Relaxed structures from a DFT study of Si on Al's site in Al2O3 (R-3c)

They can include metastable forms and reference structures, such as a clean host or a free molecule. Learned potentials proposed many of the starting structures, and made any amorphous part.

A periodic cell (Al75O114Si, charge -3), relaxed in HSE06:
190
Lattice="4.7596 10.9917 -4.3321 7.1393 -9.6178 -4.3321 -11.8989 -1.374 -4.3321" pbc="T T T"
Al 0.005 0.001 -11.078
Al -2.38 -4.117 -10.916
Al 0.011 -2.749 -10.603
Al -2.371 1.377 -10.582
Al 2.387 1.369 -10.585
O -0.876 -4.112 -9.783
O -3.132 -2.825 -9.751
O 1.688 -2.849 -9.794
O -0.709 -1.229 -9.775
O 4.033 -1.246 -9.766
O 1.471 0.012 -9.756
O -3.137 5.381 -9.753
O -3.117 -5.416 -9.741
O -3.296 0.013 -9.743
O 6.207 -0.003 -9.74
O -0.718 1.281 -9.742
O 4.036 1.271 -9.745
O 1.658 2.845 -9.749
O -3.119 2.852 -9.748
O -0.955 4.107 -9.743
Al 0.017 -5.462 -8.991
Al -4.741 -5.47 -8.942
Al -2.365 -1.4 -8.943
Al 2.39 -1.375 -8.93
Al 7.135 -1.383 -8.875
Al -4.767 2.756 -8.908
Al 0.019 2.762 -8.893
Al 4.751 2.759 -8.888
Al -2.406 6.868 -8.906
Al 2.436 -4.123 -8.478
Al -4.766 -8.23 -8.426
Al -4.751 0 -8.429
Al 0.002 0.008 -8.435
Al 4.773 0.01 -8.43
Al 9.513 -0.022 -8.371
Al -2.378 4.119 -8.429
Al 2.389 4.218 -8.359
Al -4.775 8.245 -8.442
Al -2.353 -4.123 -7.844
O -1.357 -5.664 -7.661
O 0.809 -4.259 -7.749
O 3.177 -2.616 -7.668
O -1.52 -2.505 -7.656
O -3.842 -9.606 -7.575
O -1.641 -8.374 -7.579
O -6.416 -8.349 -7.574
O -4.043 -6.75 -7.579
O 0.818 -6.819 -7.609
O -6.279 -5.525 -7.588
O 3.336 -5.506 -7.605
O -4.211 -4.214 -7.632
O 5.499 -4.246 -7.571
O -6.469 -2.631 -7.59
O -3.839 -1.368 -7.602
O 5.683 -1.356 -7.576
O 0.968 -1.336 -7.625
O -6.418 -0.102 -7.595
O -1.643 -0.075 -7.585
O 3.13 -0.079 -7.59
O 7.852 -0.085 -7.555
O -4.025 1.483 -7.582
O 0.733 1.49 -7.582
O 5.488 1.488 -7.573
O 10.234 1.504 -7.551
O -6.204 2.746 -7.584
O -1.457 2.746 -7.574
O 3.301 2.756 -7.579
O 8.061 2.762 -7.575
O -4.019 3.999 -7.6
O 0.717 3.999 -7.56
O 5.496 3.994 -7.571
O -6.389 5.61 -7.592
O -1.67 5.597 -7.572
O -3.839 6.869 -7.595
O -6.398 8.136 -7.572
O -1.67 8.131 -7.577
O -4.031 9.728 -7.578
O 7.86 -2.631 -7.534
O 10.445 -1.374 -7.542
O 3.138 5.511 -7.396
O 0.808 6.88 -7.444
Al 4.768 -2.748 -6.751
Al -7.143 1.378 -6.753
Al -4.754 5.486 -6.769
Al -7.195 -6.878 -6.744
Al -2.388 -6.915 -6.723
Al 2.455 -6.901 -6.747
Al 0.194 -2.764 -6.746
Al -4.86 -2.694 -6.739
Al -2.37 1.376 -6.731
Al 2.379 1.4 -6.735
Al 7.14 1.389 -6.732
Al -0.018 5.488 -6.704
Al 4.758 5.472 -6.677
Al -2.383 9.615 -6.743
Al 0.12 -5.634 -6.366
Al 2.363 -9.626 -6.255
Al -4.859 -5.51 -6.291
Al -7.202 -1.365 -6.255
Al -2.354 -1.352 -6.297
Al 2.453 -1.302 -6.29
Al -4.745 2.726 -6.27
Al -2.377 6.871 -6.258
Al 2.336 6.873 -6.349
Al 7.099 6.879 -6.298
Al 4.764 -5.483 -6.25
Al 7.145 -1.365 -6.24
Al 0 2.728 -6.24
Al 4.757 2.747 -6.248
Al -9.521 2.758 -6.246
O -0.146 -4.121 -5.616
O 1.651 -2.658 -5.56
O 1.747 -5.685 -5.454
Si -2.427 -4.071 -5.459
O -3.514 -2.615 -5.455
O -5.451 4.21 -5.474
O 4.004 -9.706 -5.39
O 1.653 -8.153 -5.407
O 6.418 -8.121 -5.4
O -0.924 -6.862 -5.414
O 3.881 -6.892 -5.423
O -3.236 -5.694 -5.381
O 6.408 -5.602 -5.412
O -5.537 -4.022 -5.412
O 4.014 -4.008 -5.427
O -8.091 -2.755 -5.421
O 6.19 -2.75 -5.433
O -0.761 -1.594 -5.385
O -10.24 -1.467 -5.382
O -5.586 -1.453 -5.421
O 4.068 -1.457 -5.435
O -7.887 0.122 -5.415
O -3.107 0.104 -5.423
O 1.651 0.133 -5.425
O 6.405 0.126 -5.404
O -0.907 1.328 -5.404
O -10.439 1.383 -5.395
O -5.668 1.352 -5.429
O 3.833 1.377 -5.416
O -7.834 2.619 -5.443
O -3.093 2.622 -5.421
O 1.655 2.649 -5.413
O 6.417 2.637 -5.414
O -0.733 4.213 -5.409
O -3.283 5.476 -5.438
O 1.431 5.494 -5.37
O 6.223 5.493 -5.417
O -0.777 6.746 -5.352
O 6.385 8.357 -5.423
O 4.061 4.189 -5.344
O 4.027 6.723 -5.346
O 1.615 8.38 -5.324
O 3.837 9.708 -5.288
Al 4.771 -8.25 -4.559
Al 2.253 -4.061 -4.638
Al -9.526 0.007 -4.562
Al -4.762 -0.033 -4.579
Al 4.755 0.013 -4.567
Al -2.36 4.105 -4.567
Al 2.382 4.14 -4.555
Al 4.722 8.242 -4.59
Al 0.013 -0.142 -4.53
Al -0.636 -3.242 -4.171
Al 2.382 -6.862 -4.1
Al 4.718 -2.768 -4.113
Al -2.349 1.349 -4.093
Al -7.127 1.37 -4.112
Al 2.346 1.379 -4.087
Al 0.02 5.51 -4.064
Al 4.737 5.511 -4.064
Al -4.737 -2.8 -4.027
O 0.85 -4.149 -3.276
O 3.072 -2.862 -3.262
O -4.009 1.241 -3.258
O -1.644 2.852 -3.252
O 3.076 -5.385 -3.249
O -4.051 -1.257 -3.227
O 0.735 -1.173 -3.197
O -6.225 -0.001 -3.246
O -1.473 0.007 -3.218
O 3.287 0.014 -3.249
O 0.725 1.301 -3.235
O 3.098 2.851 -3.24
O 0.916 4.115 -3.24
O 3.101 5.376 -3.211
O -1.612 -2.743 -2.865
Al 2.326 -1.38 -2.44
Al 0 2.748 -2.403
Al -2.404 -1.32 -2.305
Al 0.015 -0.006 -1.92

A periodic cell (Al75O114Si, charge -2, net moment 1 μB), relaxed in HSE06:
190
Lattice="4.7596 10.9917 -4.3321 7.1393 -9.6178 -4.3321 -11.8989 -1.374 -4.3321" pbc="T T T"
Al -0.022 -0.009 -11.091
Al -0.022 -2.733 -10.597
Al -2.381 1.348 -10.596
Al 2.37 1.368 -10.602
O -3.112 -5.394 -9.759
O -0.909 -4.16 -9.816
O -3.101 -2.873 -9.776
O 1.644 -2.86 -9.754
O 4.02 -1.26 -9.755
O -0.72 -1.249 -9.776
O -3.317 0 -9.776
O 1.468 0.001 -9.759
O -0.702 1.292 -9.816
O 4.018 1.266 -9.754
O 1.651 2.849 -9.754
O -3.105 2.854 -9.754
O -0.927 4.125 -9.753
O 6.187 0.007 -9.738
O -3.123 5.367 -9.749
Al -4.756 -5.491 -8.909
Al 0 -5.484 -8.921
Al 2.374 -1.373 -8.909
Al 7.144 -1.371 -8.917
Al -4.757 2.742 -8.909
Al -0.01 2.742 -8.921
Al 4.757 2.746 -8.914
Al -2.415 6.852 -8.912
Al -2.38 -1.374 -8.717
Al 9.519 0 -8.561
Al -2.378 -4.124 -8.463
Al -4.762 0 -8.463
Al 0.001 0.002 -8.463
Al -4.762 -8.244 -8.425
Al 2.372 -4.115 -8.423
Al 4.761 -0.002 -8.425
Al -2.382 4.111 -8.423
Al 2.371 4.083 -8.432
Al -4.766 8.249 -8.427
O -1.582 -2.723 -7.721
O -3.947 -1.391 -7.722
O -1.61 -0.008 -7.722
O -3.831 -9.623 -7.598
O -6.416 -8.351 -7.596
O -1.666 -8.351 -7.591
O -4.037 -6.765 -7.584
O 0.726 -6.748 -7.588
O -6.222 -5.503 -7.588
O -1.461 -5.509 -7.599
O 3.301 -5.48 -7.575
O -4.04 -4.252 -7.598
O 0.73 -4.234 -7.588
O 5.492 -4.221 -7.59
O -6.411 -2.637 -7.588
O 3.118 -2.637 -7.588
O 7.865 -2.644 -7.592
O 0.943 -1.372 -7.598
O 5.681 -1.381 -7.596
O 10.444 -1.37 -7.622
O -6.42 -0.102 -7.599
O 3.117 -0.114 -7.584
O 7.87 -0.116 -7.622
O -4.042 1.503 -7.598
O 0.742 1.489 -7.599
O 5.49 1.493 -7.598
O 10.243 1.486 -7.622
O -1.458 2.748 -7.588
O 3.305 2.733 -7.591
O -6.219 2.756 -7.584
O 8.057 2.754 -7.592
O -4.034 4.019 -7.588
O 0.721 4.002 -7.588
O 5.486 4.009 -7.588
O 3.103 5.545 -7.584
O -6.404 5.61 -7.596
O -1.664 5.599 -7.575
O 0.917 6.845 -7.558
O -3.85 6.867 -7.59
O -6.402 8.133 -7.592
O -1.686 8.123 -7.58
O -4.03 9.732 -7.588
Al -4.698 -2.702 -6.792
Al -0.071 -2.717 -6.792
Al 9.523 -2.724 -6.758
Al -2.371 1.297 -6.792
Al 7.159 1.359 -6.758
Al -7.135 -6.883 -6.741
Al -2.388 -6.867 -6.746
Al 2.374 -6.86 -6.734
Al 4.769 -2.738 -6.741
Al -7.133 1.379 -6.746
Al 2.381 1.366 -6.746
Al -4.772 5.499 -6.741
Al -0.005 5.486 -6.734
Al 4.753 5.485 -6.739
Al -2.386 9.629 -6.739
Al -4.773 -5.478 -6.261
Al -0.003 -5.483 -6.276
Al 4.769 -5.493 -6.263
Al -7.126 -1.378 -6.276
Al 2.371 -1.395 -6.261
Al 7.163 -1.362 -6.264
Al -0.01 2.739 -6.276
Al 4.769 2.742 -6.269
Al -9.519 2.759 -6.269
Al -4.737 2.75 -6.261
Al -2.387 6.876 -6.263
Al 7.137 6.86 -6.263
Al 2.39 -9.621 -6.227
Al 2.378 6.88 -6.227
O 6.371 0.119 -5.484
O 4.027 -9.702 -5.435
O 1.644 -8.128 -5.413
O 6.432 -8.109 -5.406
O -0.921 -6.874 -5.43
O 3.84 -6.86 -5.42
O -3.116 -5.646 -5.418
O 1.651 -5.615 -5.419
O 6.418 -5.599 -5.423
O -5.556 -4.039 -5.412
O -0.732 -4.011 -5.424
O 4.053 -4.015 -5.417
O -3.415 -2.95 -5.395
O 1.517 -2.793 -5.412
O -8.068 -2.744 -5.419
O 6.22 -2.742 -5.422
O -10.241 -1.481 -5.413
O -5.487 -1.482 -5.424
O -0.497 -1.482 -5.395
O 4.031 -1.491 -5.421
O -7.872 0.113 -5.43
O 1.689 0.124 -5.418
O -3.228 0.311 -5.395
O -10.431 1.383 -5.422
O -5.711 1.4 -5.418
O -0.92 1.371 -5.424
O 3.847 1.379 -5.422
O -7.877 2.642 -5.422
O 1.654 2.639 -5.43
O 6.404 2.644 -5.427
O -3.1 2.71 -5.412
O -5.484 4.236 -5.421
O -0.722 4.237 -5.419
O 4.034 4.22 -5.422
O -3.309 5.517 -5.417
O 1.458 5.487 -5.413
O 6.221 5.485 -5.423
O 4.04 6.729 -5.406
O -0.738 6.755 -5.42
O 1.629 8.339 -5.435
O 6.418 8.349 -5.42
O 3.863 9.607 -5.435
Si -2.38 -1.374 -5.312
Al 4.76 -8.25 -4.584
Al 2.413 -4.144 -4.579
Al -9.519 0.003 -4.582
Al 4.77 -0.006 -4.588
Al 2.383 4.12 -4.582
Al -2.377 4.161 -4.579
Al 4.755 8.247 -4.584
Al -2.366 -4.206 -4.542
Al -4.839 0.03 -4.542
Al 0.066 0.054 -4.542
Al 2.379 -6.878 -4.095
Al -4.817 -2.806 -4.103
Al 0.08 -2.769 -4.103
Al 4.77 -2.745 -4.091
Al -7.168 1.401 -4.1
Al 2.418 1.385 -4.1
Al -2.401 1.453 -4.103
Al 0.008 5.499 -4.095
Al 4.761 5.498 -4.093
O 3.118 -5.394 -3.258
O -6.268 0.036 -3.252
O 3.313 -0.003 -3.256
O 0.786 1.289 -3.251
O 3.12 2.87 -3.259
O 0.924 4.12 -3.256
O 3.102 5.381 -3.266
O 0.948 -4.148 -3.248
O -1.553 -3.005 -3.2
O 3.123 -2.867 -3.243
O -4.205 -1.274 -3.2
O 0.753 -1.255 -3.226
O -1.381 0.157 -3.2
O -4.049 1.279 -3.226
O -1.641 2.895 -3.248
Al -2.38 -1.374 -2.857
Al 2.391 -1.373 -2.402
Al 0.013 2.747 -2.406
Al -0.008 -0.007 -1.895

A periodic cell (Al75O114Si, charge -1), relaxed in HSE06:
190
Lattice="4.7596 10.9917 -4.3321 7.1393 -9.6178 -4.3321 -11.8989 -1.374 -4.3321" pbc="T T T"
Al -0.016 -0.009 -11.083
Al -0.016 -2.738 -10.592
Al -2.381 1.354 -10.592
Al 2.365 1.373 -10.597
O -3.112 -5.389 -9.754
O -0.91 -4.155 -9.807
O -3.104 -2.871 -9.777
O 1.645 -2.864 -9.75
O -0.722 -1.254 -9.777
O -3.314 0.001 -9.777
O 1.463 -0.001 -9.754
O -0.707 1.289 -9.807
O -3.103 2.856 -9.75
O 1.648 2.861 -9.753
O -0.922 4.133 -9.752
O -3.11 5.379 -9.753
O 4.013 -1.267 -9.748
O 6.176 0.006 -9.723
O 4.011 1.263 -9.747
Al -4.755 -5.484 -8.905
Al 0.003 -5.485 -8.92
Al 2.367 -1.377 -8.905
Al 7.138 -1.371 -8.914
Al -4.751 2.737 -8.905
Al -0.011 2.744 -8.92
Al 4.757 2.744 -8.91
Al -2.396 6.859 -8.914
Al -2.38 -1.375 -8.731
Al -2.376 -4.119 -8.455
Al -4.758 -0.006 -8.455
Al -0.005 0.001 -8.455
Al 9.519 -0.001 -8.484
Al -4.759 -8.236 -8.417
Al 2.371 -4.12 -8.424
Al 4.753 -0.004 -8.417
Al -2.377 4.112 -8.424
Al 2.372 4.076 -8.429
Al -4.763 8.241 -8.428
O -1.608 -2.711 -7.7
O -3.923 -1.375 -7.7
O -1.608 -0.038 -7.7
O -3.833 -9.621 -7.592
O -6.414 -8.35 -7.591
O -1.67 -8.349 -7.589
O -4.035 -6.752 -7.579
O 0.732 -6.751 -7.589
O -6.218 -5.489 -7.579
O -1.456 -5.508 -7.598
O 3.304 -5.493 -7.587
O -4.028 -4.231 -7.577
O 0.727 -4.234 -7.586
O 5.487 -4.216 -7.591
O -6.41 -2.635 -7.586
O 3.102 -2.641 -7.579
O 7.868 -2.637 -7.602
O 0.918 -1.374 -7.577
O 5.678 -1.381 -7.591
O 10.443 -1.373 -7.619
O -6.422 -0.108 -7.598
O 3.104 -0.119 -7.579
O 7.869 -0.114 -7.619
O -4.029 1.481 -7.577
O 0.738 1.493 -7.598
O 5.488 1.49 -7.592
O 10.246 1.486 -7.619
O -6.209 2.747 -7.579
O -1.457 2.746 -7.586
O 3.306 2.727 -7.589
O 8.061 2.748 -7.602
O -4.024 4.006 -7.579
O 0.721 4.008 -7.589
O 5.492 4.003 -7.588
O 3.105 5.521 -7.574
O -6.403 5.607 -7.591
O -1.655 5.607 -7.587
O -3.852 6.859 -7.591
O 0.93 6.864 -7.588
O -6.41 8.132 -7.602
O -1.703 8.12 -7.578
O -4.038 9.729 -7.588
Al -4.697 -2.676 -6.792
Al -0.094 -2.73 -6.792
Al 9.52 -2.731 -6.75
Al -2.349 1.283 -6.792
Al 7.155 1.364 -6.75
Al -7.13 -6.877 -6.741
Al -2.383 -6.862 -6.746
Al 2.379 -6.868 -6.744
Al 4.76 -2.737 -6.741
Al -7.131 1.371 -6.746
Al 2.374 1.367 -6.746
Al -4.77 5.49 -6.741
Al -0.001 5.493 -6.744
Al 4.761 5.471 -6.731
Al -2.401 9.628 -6.731
Al -4.761 -5.472 -6.263
Al 0.002 -5.489 -6.277
Al 4.769 -5.486 -6.262
Al -7.134 -1.38 -6.277
Al 2.36 -1.388 -6.263
Al 7.157 -1.366 -6.259
Al -4.738 2.737 -6.263
Al -0.007 2.746 -6.277
Al 4.768 2.735 -6.265
Al -9.513 2.76 -6.265
Al -2.394 6.872 -6.262
Al 7.144 6.856 -6.262
Al 2.358 -9.624 -6.226
Al 2.396 6.853 -6.226
O 4.033 -9.725 -5.452
O 6.376 0.117 -5.475
O 1.646 8.354 -5.452
O 3.84 9.613 -5.452
O 1.647 -8.128 -5.418
O 6.436 -8.1 -5.391
O -0.92 -6.875 -5.429
O 3.842 -6.869 -5.432
O -3.108 -5.615 -5.418
O 1.656 -5.61 -5.423
O 6.416 -5.591 -5.416
O -5.481 -3.996 -5.403
O -0.728 -4.012 -5.42
O 4.036 -4.009 -5.421
O -8.065 -2.752 -5.423
O -3.263 -2.751 -5.404
O 1.441 -2.749 -5.403
O 6.217 -2.742 -5.418
O -10.242 -1.486 -5.418
O -5.49 -1.487 -5.42
O -0.746 -1.451 -5.404
O 4.02 -1.492 -5.42
O -7.873 0.111 -5.429
O -3.13 0.079 -5.404
O 1.657 0.115 -5.418
O -10.43 1.39 -5.415
O -5.688 1.376 -5.418
O -0.922 1.375 -5.42
O 3.837 1.37 -5.421
O -7.865 2.637 -5.421
O -3.1 2.622 -5.403
O 1.653 2.64 -5.429
O 6.409 2.64 -5.422
O -5.478 4.227 -5.42
O -0.73 4.238 -5.423
O 4.039 4.215 -5.415
O -3.306 5.499 -5.421
O 1.455 5.49 -5.418
O 6.23 5.482 -5.416
O 4.046 6.719 -5.391
O -0.732 6.761 -5.432
O 6.409 8.35 -5.432
Si -2.38 -1.375 -4.899
Al 4.764 -8.245 -4.582
Al 2.396 -4.132 -4.582
Al -9.52 0.003 -4.578
Al 4.768 -0.008 -4.588
Al -2.38 4.14 -4.582
Al 2.384 4.12 -4.578
Al 4.757 8.24 -4.582
Al -2.341 -4.21 -4.523
Al -4.855 0.009 -4.523
Al 0.056 0.077 -4.523
Al 2.383 -6.873 -4.096
Al -4.833 -2.78 -4.069
Al 0.064 -2.796 -4.069
Al 4.766 -2.742 -4.092
Al -7.175 1.402 -4.097
Al 2.422 1.389 -4.097
Al -2.371 1.452 -4.069
Al 0 5.499 -4.096
Al 4.766 5.491 -4.085
O 3.125 -5.392 -3.259
O 3.111 -2.863 -3.255
O 0.729 -1.253 -3.256
O 3.307 -0.007 -3.257
O -4.039 1.257 -3.256
O 3.124 2.872 -3.257
O 0.926 4.128 -3.256
O 3.104 5.381 -3.259
O 0.958 -4.162 -3.246
O -1.516 -3.062 -3.169
O -4.273 -1.279 -3.169
O -6.29 0.045 -3.242
O -1.351 0.217 -3.169
O 0.805 1.301 -3.242
O -1.634 2.91 -3.246
Al -2.38 -1.375 -2.553
Al 2.382 -1.375 -2.412
Al 0.02 2.761 -2.399
Al 0.006 0.022 -1.894

A periodic cell (Al75O114Si, charge +1), relaxed in HSE06:
190
Lattice="4.7596 10.9917 -4.3321 7.1393 -9.6178 -4.3321 -11.8989 -1.374 -4.3321" pbc="T T T"
Al 0.001 0 -11.122
Al 0.012 -2.757 -10.592
Al -2.392 1.368 -10.592
Al 2.383 1.388 -10.592
O -3.106 -5.382 -9.747
O -0.92 -4.112 -9.742
O -3.104 -2.857 -9.746
O 1.649 -2.851 -9.743
O 4.027 -1.261 -9.746
O -0.701 -1.222 -9.703
O -3.292 -0.003 -9.743
O 1.41 0.003 -9.703
O 6.215 0 -9.747
O -0.706 1.218 -9.703
O 4.023 1.258 -9.742
O -3.1 2.853 -9.742
O 1.645 2.853 -9.743
O -0.92 4.117 -9.746
O -3.106 5.381 -9.747
Al -4.758 -5.494 -8.905
Al -0.001 -5.496 -8.906
Al -2.394 -1.383 -8.901
Al 2.396 -1.383 -8.901
Al 7.138 -1.375 -8.905
Al -4.758 2.749 -8.906
Al 4.761 2.746 -8.906
Al 0.001 2.765 -8.901
Al -2.378 6.868 -8.905
Si 0.001 0 -8.477
Al -4.759 -8.237 -8.426
Al -2.38 -4.125 -8.423
Al 2.374 -4.126 -8.422
Al -4.759 0.007 -8.422
Al 4.763 0 -8.423
Al 9.514 -0.004 -8.426
Al -2.38 4.124 -8.423
Al 2.387 4.118 -8.422
Al -4.753 8.241 -8.426
O -3.839 -9.615 -7.572
O -6.401 -8.369 -7.561
O -1.653 -8.356 -7.58
O -4.029 -6.756 -7.58
O 0.728 -6.752 -7.582
O -6.215 -5.498 -7.58
O -1.456 -5.492 -7.579
O 3.301 -5.494 -7.58
O -4.029 -4.229 -7.58
O 0.724 -4.219 -7.583
O 5.484 -4.23 -7.579
O -6.404 -2.634 -7.579
O -1.655 -2.625 -7.58
O 3.078 -2.62 -7.573
O 7.87 -2.634 -7.58
O -3.807 -1.355 -7.573
O 5.678 -1.375 -7.58
O 10.449 -1.36 -7.561
O 0.846 -1.299 -7.637
O -6.407 -0.111 -7.58
O -1.546 -0.083 -7.637
O 3.102 -0.122 -7.58
O 7.867 -0.112 -7.58
O 0.703 1.381 -7.637
O -4.015 1.482 -7.583
O 5.485 1.484 -7.579
O 10.247 1.482 -7.572
O -6.211 2.746 -7.582
O -1.445 2.746 -7.58
O 3.292 2.736 -7.583
O 8.064 2.745 -7.58
O -4.027 4.007 -7.579
O 0.731 3.974 -7.573
O 5.485 4.006 -7.582
O -6.408 5.61 -7.58
O -1.647 5.604 -7.58
O 3.109 5.604 -7.58
O -3.835 6.868 -7.58
O 0.923 6.863 -7.579
O -6.406 8.133 -7.572
O -1.653 8.132 -7.58
O -4.046 9.728 -7.561
Al -7.14 -6.871 -6.739
Al -2.379 -6.865 -6.74
Al 2.379 -6.87 -6.739
Al -4.758 -2.747 -6.736
Al -0.01 -2.743 -6.736
Al 4.759 -2.748 -6.736
Al 9.521 -2.749 -6.739
Al -7.138 1.375 -6.739
Al -2.369 1.381 -6.736
Al 2.382 1.362 -6.736
Al 7.135 1.371 -6.74
Al -4.754 5.493 -6.74
Al 0.001 5.494 -6.736
Al 4.761 5.495 -6.739
Al -2.379 9.619 -6.739
Al 2.38 -9.619 -6.259
Al -4.759 -5.494 -6.258
Al 0 -5.494 -6.256
Al 4.759 -5.494 -6.254
Al -7.136 -1.374 -6.254
Al 7.139 -1.376 -6.258
Al -9.519 2.749 -6.259
Al -4.757 2.748 -6.256
Al 4.759 2.746 -6.256
Al -2.377 6.869 -6.258
Al 2.38 6.867 -6.254
Al 7.141 6.869 -6.259
Al -2.381 -1.4 -6.234
Al 2.404 -1.363 -6.234
Al -0.02 2.763 -6.234
O 4.032 -9.731 -5.414
O 1.652 -8.132 -5.417
O 6.411 -8.133 -5.41
O -0.925 -6.873 -5.415
O 3.838 -6.869 -5.412
O -3.111 -5.615 -5.409
O 1.65 -5.604 -5.416
O 6.41 -5.609 -5.411
O -5.488 -4.011 -5.414
O -0.73 -4.006 -5.415
O 4.028 -4.004 -5.418
O -3.303 -2.757 -5.41
O -8.061 -2.746 -5.411
O 1.451 -2.73 -5.437
O 6.218 -2.748 -5.414
O -10.248 -1.486 -5.41
O -5.48 -1.486 -5.418
O -0.731 -1.482 -5.42
O 4.04 -1.483 -5.41
O -7.866 0.111 -5.412
O -3.088 0.109 -5.437
O 1.65 0.107 -5.42
O 6.419 0.112 -5.409
O -10.442 1.374 -5.414
O -5.677 1.373 -5.416
O -0.916 1.374 -5.42
O 3.835 1.369 -5.415
O -7.867 2.636 -5.417
O -3.103 2.636 -5.415
O 1.64 2.62 -5.437
O 6.415 2.634 -5.415
O -5.488 4.238 -5.415
O -0.735 4.239 -5.41
O 4.029 4.23 -5.416
O -3.306 5.502 -5.409
O 1.455 5.489 -5.418
O 6.217 5.495 -5.417
O -0.728 6.758 -5.414
O 4.03 6.757 -5.412
O 1.653 8.354 -5.411
O 6.412 8.356 -5.414
O 3.839 9.618 -5.41
Al 4.757 -8.243 -4.577
Al -2.38 -4.131 -4.566
Al 2.378 -4.118 -4.577
Al -9.516 0.002 -4.577
Al -4.754 0 -4.577
Al 0.001 0 -4.568
Al 4.768 0.003 -4.566
Al -2.386 4.127 -4.566
Al 2.378 4.117 -4.577
Al 4.761 8.24 -4.577
Al 2.378 -6.869 -4.091
Al -4.761 -2.751 -4.087
Al -0.004 -2.748 -4.087
Al 4.764 -2.748 -4.087
Al -7.136 1.375 -4.091
Al -2.377 1.378 -4.087
Al 2.383 1.369 -4.087
Al -0.001 5.499 -4.087
Al 4.76 5.493 -4.091
O 0.924 -4.12 -3.255
O 3.107 -2.858 -3.253
O -4.028 -1.262 -3.253
O 0.729 -1.262 -3.251
O -1.456 0 -3.251
O -4.028 1.26 -3.255
O 0.73 1.261 -3.251
O 3.107 2.859 -3.255
O 0.922 4.119 -3.253
O 3.11 -5.385 -3.249
O -1.652 -2.861 -3.248
O -6.217 0 -3.249
O 3.305 -0.002 -3.248
O -1.65 2.862 -3.248
O 3.11 5.385 -3.249
Al -2.379 -1.374 -2.407
Al 2.381 -1.374 -2.407
Al 0.001 2.748 -2.407
Al 0.001 0 -1.924
